Calculations on PdCoOSe [R3m, No. 160] (uniaxial strain ∥ [0001]: +1.5%, transverse dimensions constant) with PBEsol yield an average DOS within approximately ±0.2 eV of the Fermi level of 0.785 states/eV per atom, a mean Fermi speed of 1.892 10⁵ m/s, an elastic strain energy of 3.863 meV/atom and a longitudinal stress in uniaxial tension (+) or compression (−) of 5.779 GPa. Calculations on alpha-Sr2VO4 (biaxially strained by +1.5% in the (110) plane, cell otherwise fixed) with optB86b-vdW yield an average DOS within approximately ±0.2 eV of the Fermi level of 0.338 states/eV per atom, a spin polarization ratio near the Fermi energy of 83.18 % and a maximum local spin moment of 0.761 Bohr magnetons.